* CaGa2Mg6 (P4/mmm, tetragonal): r2SCAN meta-GGA real part ε1 of the complex permittivity for 633 nm light -21, optical dielectric constant (imaginary part, 633 nm) 21
* Ir3PdSn4Sr2 (P-4m2, tetragonal): r2SCAN meta-GGA real part ε1 of the complex permittivity for 633 nm light -6.4, optical dielectric constant (imaginary part, 633 nm) 12
* GeLa6Mg23 (Fm-3m, cubic): r2SCAN meta-GGA real part ε1 of the complex permittivity for 633 nm light -14, optical dielectric constant (imaginary part, 633 nm) 22
* TiNb3Mn4 (P4/mmm): r2SCAN meta-GGA real part ε1 of the complex permittivity for 633 nm light 21, optical dielectric constant (imaginary part, 633 nm) 44
* La3Tc4U2 (C2/m, monoclinic): r2SCAN meta-GGA real part ε1 of the complex permittivity for 633 nm light -1.0, optical dielectric constant (imaginary part, 633 nm) 27
* Al3Hf3RuSi2 (P-62m, hexagonal): r2SCAN meta-GGA real part ε1 of the complex permittivity for 633 nm light 7.5, optical dielectric constant (imaginary part, 633 nm) 27
* Sc2GaBi (Cmcm): r2SCAN meta-GGA real part ε1 of the complex permittivity for 633 nm light 5.0, optical dielectric constant (imaginary part, 633 nm) 20
* Y2Pd5Sn2 (P4/mmm): r2SCAN meta-GGA real part ε1 of the complex permittivity for 633 nm light -9.3, optical dielectric constant (imaginary part, 633 nm) 17
* As2P2TiZr3 (P3m1, trigonal): r2SCAN meta-GGA real part ε1 of the complex permittivity for 633 nm light 3.2, optical dielectric constant (imaginary part, 633 nm) 20
* BaO8ScV2 (P-3m1, trigonal): r2SCAN meta-GGA real part ε1 of the complex permittivity for 633 nm light 3.4, optical dielectric constant (imaginary part, 633 nm) 0.14
* C7Sc5W2 (Cmmm, orthorhombic): r2SCAN meta-GGA real part ε1 of the complex permittivity for 633 nm light 8.6, optical dielectric constant (imaginary part, 633 nm) 13
* Ag15Ba2Pd2 (R-3m, rhombohedral): r2SCAN meta-GGA real part ε1 of the complex permittivity for 633 nm light -11, optical dielectric constant (imaginary part, 633 nm) 9.2
* Ca3PdSr (Amm2, orthorhombic): r2SCAN meta-GGA real part ε1 of the complex permittivity for 633 nm light -8.5, optical dielectric constant (imaginary part, 633 nm) 5.2
* Pt5Zn6 (Immm, orthorhombic): r2SCAN meta-GGA real part ε1 of the complex permittivity for 633 nm light -10, optical dielectric constant (imaginary part, 633 nm) 16
* AlFe2 (C2/m, monoclinic): r2SCAN meta-GGA real part ε1 of the complex permittivity for 633 nm light -4.1, optical dielectric constant (imaginary part, 633 nm) 15
* Ba3Ge2Sb2 (Immm, orthorhombic): r2SCAN+rVV10 real part ε1 of the complex permittivity for 633 nm light 4.7, optical dielectric constant (imaginary part, 633 nm) 7.3